* marcasite-type FeSe2 [Pnnm], (100) surface, 11.7 Å film: PBE (remark: doubtful: it includes the strain energy of another functional's geometry) specific surface energy 1.72 J m⁻²
* orthorhombic C₂Ru(100) slab [Pmmn, no. 59], film 3.8 angstroms in thickness: r2SCAN specific surface energy 3.28 J m⁻²
* L12 Co₃Ti(111) slab, film 6.1 angstroms in thickness: SevenNet-l3i5 (machine-learned potential) specific surface energy 1.77 J m⁻²
* orthorhombic GaIn₂Sb₃(010) slab [Imm2, no. 44], film 20.3 angstroms in thickness: PBEsol specific surface energy 0.48 J m⁻²